DFT results

At the rev-vdW-DF2//r²SCAN+rVV10 level, the removal of one surface atom as LaCl3(g) on hexagonal La2O3(0001) + 5.8 HCl/nm² (adsorbed on the bare surface) (1.20 nm² supercell) (remark: not checked against measurements; a rebuilt layer, which a real surface needn't reach; an upper bound) shows an energy required for removal at the least strongly held site found, any ligands being taken from the surface of 5.53 eV.